Computed values

| Compound | Symmetry | Case | Theory | Remark | Result |
|---|---|---|---|---|---|
| 2H-WSe2 | P63/mmc | O on Se's site next to O on Se's site, 2H polytype, at the measured lattice, charge 0, D3h symmetry, local vibrational mode: the 3rd highest of 4, shared by the defect's O and O, 2-fold degenerate | HSE | - | harmonic wavenumber 492 1/cm |
| hydroxylated hexagonal La2O3(0001) with 10.0 × 10¹⁴ OH per cm² | - | band of the rock of CH3 bonded to Si (mixed with the antisymmetric Si-C stretch of CH3 bonded to Si; the lower in wavenumber of 2 such; 2 modes per cell) at the reacting site after the step O-H* + SiMe3(NMe2) → O-SiMe3* + HNMe2, 1.2 nm² cell | r2SCAN+rVV10 | such values missed their lab check in r2SCAN+rVV10; one of several forms of this termination; the product may have lower forms | intensity-weighted band center in the harmonic approximation 744 1/cm; vibrational wavenumber in the harmonic approximation with hydrogen exchanged for deuterium 606 1/cm |
| 4H-SiC | - | pair made of a Sc-for-Si substitution and interstitial O (Sc_Si–O_i), 4H polytype, charge +1, C1 but nearly Cs symmetry, local vibrational mode: the highest of 2, mainly a stretch of C-O | RPBE at r2SCAN's lattice | the ground state's spin is unsure | harmonic wavenumber 1175 1/cm |
| zinc-blende AlAs | F-43m | vacancy of As next to interstitial H, charge +2, C3v symmetry, local vibrational mode: the 2nd highest of 3, a bend or wag of H across its bond to Al, 2-fold degenerate | RPBE at r2SCAN's lattice | - | harmonic vibrational frequency (64-site supercell, single k-point) 543 1/cm |
| uncovered (110) face of molybdenum | - | band of the symmetric C-H stretch of CH3 bonded to three Mo (one mode per cell) at the reacting site after the step AlMe3 → AlMe2* + Me*, 1.1 nm² cell | r2SCAN+rVV10 | such values missed their lab check in r2SCAN+rVV10; the product may have lower forms | harmonic wavenumber 2748 1/cm; fundamental frequency in the Morse oscillator model 2604 1/cm; vibrational wavenumber in the harmonic approximation with hydrogen exchanged for deuterium 1978 1/cm |
| amorphous SiO2 surface model (OH coverage = 4.1 nm⁻²) | - | band of the skeletal bend at N bonded to two C and Hf (mixed with the skeletal bend at Hf bonded to two N and two O; one mode per cell) at the reacting site before the step (O)2Hf(NEtMe)2* + H2O → (O)2Hf(NEtMe)(OH)* + HNEtMe (earlier: Hf(NEtMe)4 binds at O-H and loses NEtMe as HNEtMe, then the grafted group loses NEtMe as HNEtMe to another O-H), 1.5 nm² cell | rev-vdW-DF2 | such values missed their lab check in r2SCAN+rVV10; one small patch, and a learned potential made the glass | harmonic wavenumber 410 1/cm |
| CuAu-I ordered InGaAs2 | P-4m2 | Si on In's site, In and Ga in alternate (001) planes (the real alloy is mostly random), charge +1, D2d symmetry, local vibrational mode: the 2nd highest of 2, 2-fold degenerate | RPBE at r2SCAN's lattice | - | harmonic vibrational frequency (64-site supercell, single k-point) 356 1/cm |
| amorphous InGaZnO4 with 6.9 OH per nm² | - | band of the skeletal bend at Si bonded to four O (mixed with the skeletal bend at O bonded to C and Si; the lower in wavenumber of 2 such; 5 modes per cell) at the reacting site after the step O-H* + Si(OEt)4 → O-Si(OEt)3* + EtOH, 1.2 nm² cell | GGA-PBEsol | such values missed their lab check in r2SCAN+rVV10; one small patch, and a learned potential made the glass; the product may have lower forms; less sure, as it couples to atoms that were held | intensity-weighted band center in the harmonic approximation 382 1/cm |
| uncovered (0001) face of ruthenium | - | band of the antisymmetric C-H stretch of CH3 bonded to C (2 modes per cell) at the reacting site before the step Et* → CH2=CH2* + H* (earlier: Et is adsorbed alone), 1.0 nm² cell | GGA-PBEsol | such values missed their lab check in r2SCAN+rVV10 | intensity-weighted band center in the harmonic approximation 3012 1/cm |
| otherwise H-covered Si(110) | - | band of the symmetric Si-Cl stretch of Cl bonded to Si (one mode per cell) at the reacting site after the step SiHCl3(g) → SiHCl2* + Cl* (at two bonded surface atoms (bare Ge and bare Ge)), 1.3 nm² cell | r2SCAN+rVV10 | the product may have lower forms | harmonic wavenumber 520 1/cm; vibrational wavenumber in the harmonic approximation with hydrogen exchanged for deuterium 511 1/cm |
| GaN | - | pair made of a Ca-for-Ga substitution and interstitial F (Ca_Ga–F_i), charge -1, C1 symmetry, local vibrational mode: the 9th highest of 9, in a phonon gap | r²SCAN | its lab check passed, but had no case like this | harmonic wavenumber 351 1/cm |
| α-Al2O3 | R-3c | N on O's site next to a vacancy of Al, charge -3, C1 symmetry, local vibrational mode: the only one | r²SCAN | its lab check passed, but had no case like this; may lie within the host's longitudinal optical band | harmonic wavenumber 926 1/cm; harmonic LVM frequency (defect nitrogen as ¹⁵N instead of ¹⁴N) 905 1/cm |
| hydroxylated (-111)-oriented monoclinic HfO2 surface with 2.3 × 10¹⁴ terminal and 2.3 × 10¹⁴ bridging OH per cm² | - | gain peak (mostly the O-H stretch of hydrogen-bonded OH bonded to two Hf) in the infrared difference spectrum (after less before, reacting groups only, field normal to the surface, 20 cm-1 line width) of the step O-H* + ZrCl4 → O-ZrCl3* + HCl, 1.3 nm² cell | r2SCAN+rVV10 | such values missed their lab check in r2SCAN+rVV10; the product may have lower forms | harmonic wavenumber 3073 1/cm |
| ZnSe | - | pair made of a Li-for-Zn substitution and a Li-for-Zn substitution (LiZn–LiZn), charge 0, Cs symmetry, local vibrational mode: the 3rd highest of 4 | PBEsol at r2SCAN's lattice | - | harmonic vibrational frequency (64-site supercell, single k-point) 413 1/cm |
| OH/H-terminated Ge(100)-(2×1) (one of each per dimer, all OH on the same side of the dimer row) | - | band of the Ge-O stretch of OH bonded to Ge (2 modes per cell) at the reacting site after the step O-H* + MoO2Cl2 → O-MoO2Cl* + HCl, 1.3 nm² cell | r2SCAN+rVV10 | the product may have lower forms | intensity-weighted band center in the harmonic approximation 634 1/cm; vibrational wavenumber in the harmonic approximation with hydrogen exchanged for deuterium 609 1/cm |
| bixbyite In2O3 | - | pair made of a Si-for-In substitution and the O self-interstitial (Si_In–O_i), charge +1, C1 symmetry, local vibrational mode: the 2nd highest of 5 found about its light atoms, mainly a stretch of O-Si | HSE06 at r2SCAN's lattice | its lab check passed, but had no case like this | harmonic wavenumber 807 1/cm |
| β-Si3N4(0001) surface terminated with 6.0 NH2 and 6.0 NH per nm² | - | band of the antisymmetric Si-O stretch of O bonded to C and Si (mixed with the skeletal bend at Si bonded to C, N and two O; one mode per cell) at the reacting site after the step N-H* + Si(nPr)(OMe)3 → N-Si(nPr)(OMe)2* + MeOH, 1.5 nm² cell | r2SCAN+rVV10 | such values missed their lab check in r2SCAN+rVV10; the product may have lower forms | harmonic wavenumber 825 1/cm |
| alpha-quartz GeO2 | P3_121, #152 | pair made of a F-for-O substitution and a Si-for-Ge substitution (FO–SiGe), charge +1, C1 symmetry, local vibrational mode: the 2nd highest of 9 | PBEsol at r2SCAN's lattice | its lab check passed, but had no case like this; may lie within the host's longitudinal optical band | harmonic wavenumber 1005 1/cm |
| ZnTe | - | pair made of interstitial H and interstitial H (H_i–H_i), charge 0, nearly D2d symmetry, local vibrational mode: the 2nd highest of 4, mainly a rattling of the whole H2 molecule, 2-fold degenerate | RPBE at r2SCAN's lattice | - | harmonic vibrational frequency (64-site supercell, single k-point) 561 1/cm |
| sphalerite-type ZnS(110) with a 2:1 mix of molecular and dissociated (SH + H) H2S, totaling one molecule per surface Zn | - | loss peak (mostly the S-H stretch of weakly hydrogen-bonded SH2 bonded to Zn; the higher in wavenumber of 2 such) in the infrared difference spectrum (after less before, reacting groups only, field normal to the surface, 20 cm-1 line width) of the step S-H* + SiMe3(NMe2) → S-SiMe3* + HNMe2, 1.2 nm² cell | r2SCAN+rVV10 | the product may have lower forms | harmonic wavenumber 2445 1/cm |
| Si0.5Ge0.5(100), with OH on each dimer's Si and H on its Ge, on alternate sides of the row | - | band of the skeletal bend at Si bonded to three C and O (mixed with the motion of the slab's own bonds; one mode per cell) at the reacting site after the step O-H* + SiMe3(NMe2) → O-SiMe3* + HNMe2, 1.2 nm² cell | r2SCAN+rVV10 | one random arrangement of the alloy; the product may have lower forms | harmonic wavenumber 304 1/cm; vibrational wavenumber in the harmonic approximation with hydrogen exchanged for deuterium 280 1/cm |
| uncovered (110) face of tungsten | - | band of the rock of CH3 bonded to Si and W (the lower in wavenumber of 2 such; 3 modes per cell) at the reacting site after the step SiMe3(NMe2) → SiMe3* + NMe2*, 1.1 nm² cell | rev-vdW-DF2 | such values missed their lab check in r2SCAN+rVV10; the product may have lower forms | intensity-weighted band center in the harmonic approximation 733 1/cm |
| ZrO2(-111) (monoclinic, clean surface) | - | band of the Hf-Cl stretch of Cl bonded to Hf (one mode per cell) at the reacting site before the step HfCl3* → HfCl2* + Cl* (earlier: HfCl4 dissociates at its bond to Cl), 1.3 nm² cell | rev-vdW-DF2 | such values missed their lab check in r2SCAN+rVV10 | harmonic wavenumber 384 1/cm |
| GaAs | - | pair made of a N-for-As substitution and an As vacancy (NAs–VAs), charge +3, Cs symmetry, local vibrational mode: the highest of 3, mainly a stretch of Ga-N | r²SCAN | - | harmonic wavenumber 534 1/cm; harmonic vibrational frequency (64-site supercell, single k-point) 540 1/cm; harmonic LVM frequency (defect nitrogen as ¹⁵N instead of ¹⁴N) 518 1/cm |